* β-molybdenum monoboride in #63, -1.6% equibiaxial strain in (001): MACE-MPA-0 (machine-learned potential) E_strain 12.22 meV atom⁻¹, average in-plane stress (tensile positive) -12.09 GPa
* Nb2LuLaO8 in #8, under biaxial strain of +2% in the (001) plane, other dimensions fixed: DFT (r2SCAN) E_strain 9.736 meV atom⁻¹, average in-plane stress (tensile positive) 5.548 GPa
* HgCdSTe in #25, under biaxial strain of +1.6% in the (001) plane, other dimensions fixed: GAM E_strain 2.934 meV atom⁻¹, average in-plane stress (tensile positive) 1.158 GPa
* calcium hexafluorotitanate (CaTiF6) in #225, uniaxially strained by -1% along [110]: DFT (r2SCAN) E_strain 0.185 meV atom⁻¹, uniaxial tensile stress (negative in compression) -0.337 GPa
* rocksalt magnesium selenide in #225, +4.5% equibiaxial strain in (110): DFT (r2SCAN) E_strain 34.63 meV atom⁻¹, average in-plane stress (tensile positive) 5.704 GPa
* BaAl2O4 in P6322, +1.8% shear strain between [1-100] and [0001]: r2SCAN+D3(BJ)-ATM E_strain 0.483 meV atom⁻¹, shear stress σ_s 0.591 GPa
* magnesium silicide (Mg2Si) in #225, +2% equibiaxial strain in (001): DFT (PBEsol) E_strain 6.769 meV atom⁻¹, average in-plane stress (tensile positive) 2.492 GPa
* Zn4Cd3Se7 in #160, under biaxial strain of +2% in the (0001) plane, other dimensions fixed: r2SCAN+D4 E_strain 7.988 meV atom⁻¹, average in-plane stress (tensile positive) 2.453 GPa
* CrMoV2 in #225, uniaxially strained by -0.75% along [110]: MACE-MPA-0 (machine-learned potential) E_strain 0.326 meV atom⁻¹, uniaxial tensile stress (negative in compression) -1.038 GPa
* Al3NPAs in #44, uniaxially strained by +0.5% along [010]: LAK E_strain 0.208 meV atom⁻¹, uniaxial tensile stress (negative in compression) 0.809 GPa
* CdAg2GeSeTe3 in #8, uniaxially strained by +2% along [100]: MACE-MPA-0 (machine-learned potential) E_strain 1.203 meV atom⁻¹, uniaxial tensile stress (negative in compression) 0.607 GPa
* mercury(II) molybdate (HgMoO4) in #15, uniaxially strained by +2.4% along [100], zero transverse strain: PET-OMat-S (machine-learned potential) E_strain 5.411 meV atom⁻¹, uniaxial tensile stress (negative in compression) 4.799 GPa
* chalcostibite copper antimony disulfide, -0.8% equibiaxial strain in (001): DFT (r2SCAN) E_strain 0.901 meV atom⁻¹, average in-plane stress (tensile positive) -0.869 GPa
* Mg2Hg2ZnS5 in R3m, -2.25% biaxial strain in the (11-20) plane: r2SCAN+rVV10 E_strain 6.624 meV atom⁻¹, average in-plane stress (tensile positive) -1.999 GPa
* zinc-blende AlAs in F-43m, -1.5% uniaxial strain along [110]: optB88-vdW E_strain 1.818 meV atom⁻¹, uniaxial tensile stress (negative in compression) -1.647 GPa
* SnCoMnTi in #216, +1.5% equibiaxial strain in (001): PET-OMat-S (machine-learned potential) E_strain 5.866 meV atom⁻¹, average in-plane stress (tensile positive) 4.400 GPa
* anatase hafnium oxide in #141, uniaxially strained by +2% along [001]: BEEF-vdW E_strain 2.259 meV atom⁻¹, uniaxial tensile stress (negative in compression) 2.678 GPa
* rutile ruthenium dioxide, +1% equibiaxial strain in (110): MACE-MPA-0 (machine-learned potential) E_strain 2.906 meV atom⁻¹, average in-plane stress (tensile positive) 4.237 GPa
* CsRb2ReO4 in I-4, +2.4% biaxial strain in the (001) plane: DFT (r2SCAN) E_strain 4.058 meV atom⁻¹, average in-plane stress (tensile positive) 1.218 GPa
* InAuTi in #216, +3% equibiaxial strain in (001): WC E_strain 16.00 meV atom⁻¹, average in-plane stress (tensile positive) 4.147 GPa
* Sr2RuH6 in Fm-3m, +3% biaxial strain in the (001) plane: DFT-LDA E_strain 7.467 meV atom⁻¹, average in-plane stress (tensile positive) 3.485 GPa
* Bi2Te2O7 in C2/m, -2% uniaxial strain along [100]: DFT (PBEsol) E_strain 2.211 meV atom⁻¹, uniaxial tensile stress (negative in compression) -2.098 GPa
* La4Ba2SO7 in #160, under biaxial strain of +4.5% in the (0001) plane, other dimensions fixed: GAM E_strain 38.41 meV atom⁻¹, average in-plane stress (tensile positive) 5.970 GPa
* ZnYPO in #166, +6.75% [1-100]/[11-20] shear strain: DFT (r2SCAN) E_strain 14.82 meV atom⁻¹, shear stress σ_s 4.264 GPa
* Ga2Cu2STe3 in #5, +1.8% [100]/[010] shear strain: r2SCAN+SOC E_strain 1.055 meV atom⁻¹, shear stress σ_s 0.754 GPa
* zincblende indium nitride, uniaxially strained by +2.4% along [111], zero transverse strain: PET-MAD-S 1.6+D3(BJ) (machine-learned potential) E_strain 6.798 meV atom⁻¹, uniaxial tensile stress (negative in compression) 5.858 GPa
* Sc2InN3 in I4/mmm, +0.75% biaxial strain in the (001) plane: PET-MAD-S 1.6 (machine-learned potential) E_strain 1.455 meV atom⁻¹, average in-plane stress (tensile positive) 2.592 GPa
* LuLiC2O6 in #148, uniaxially strained by +1.6% along [0001]: MACE-MPA-0 (machine-learned potential) E_strain 0.739 meV atom⁻¹, uniaxial tensile stress (negative in compression) 1.379 GPa
* SnAlTe3 in #162, -1% equibiaxial strain in (0001): rVV10 E_strain 2.026 meV atom⁻¹, average in-plane stress (tensile positive) -0.994 GPa
* Ba2Te2SeS in #1, +1.2% equibiaxial strain in (001): DFT (PBEsol) E_strain 1.585 meV atom⁻¹, average in-plane stress (tensile positive) 0.615 GPa
* MoSTe in #160, under biaxial strain of +2% in the (0001) plane, other dimensions fixed: PET-OMAD-S+D3(BJ) (machine-learned potential) E_strain 12.80 meV atom⁻¹, average in-plane stress (tensile positive) 5.116 GPa
* SrCa2As2 in P-3m1, +1.2% biaxial strain in the (0001) plane: PET-OMat-S (machine-learned potential) E_strain 1.841 meV atom⁻¹, average in-plane stress (tensile positive) 0.778 GPa